Formula & System & Theory & Remark & Log10 of the zero-point-corrected forward rate per second (at 125 °C) & Log10 of the zero-point-corrected forward rate per second (at 400 °C) \\
\hline
interfacial Ge dangling bond (Si₂Ge back-bonds) at SiO₂ on unstrained Si₀.₇₅Ge₀.₂₅(001) & 1.4 Å into the Si0.75Ge0.25 from interface 1, total charge 0, reaction: Ge• + H2O → Ge-OH + H & r2SCAN+rVV10 + transition-state theory with a kT/h prefactor & one path at one site in one model; the released atom ends up bonded, not free; more than one step, with one saddle converged; not checked against measurements & -4.9 & 2.6 \\
a Si dangling bond (backed by three O) near the interface of SiO2 on Si(001) (model 3) & 3.6 Å into the amorphous SiO2 from interface 2, total charge 0, reaction: Si-H + NH3 → Si-NH2 + H2 & RPBE + transition-state theory with a kT/h prefactor & one path at one site in one model; the reactants have a lower arrangement; not checked against measurements & -0.1 & 5.4 \\
interfacial Ge dangling bond (Si₂Ge back-bonds) at SiO₂ on unstrained Si₀.₂₅Ge₀.₇₅(001) & 0.9 Å into the Si0.25Ge0.75 from interface 1, total charge 0, reaction: Ge-H → bare Ge + H on a nearby anion & r2SCAN + transition-state theory with a kT/h prefactor & one path at one site in one model; the same calculation in HSE06 missed its lab check & -12.5 & -1.9 \\